Within r2SCAN meta-GGA, Y3In3Bi2O14 (C2) is found to have a mean interatomic distance between yttrium and its 7 nearest neighbouring atoms of 2.365 Å and a mean interatomic distance between indium and its 7 nearest neighbouring atoms of 2.320 Å.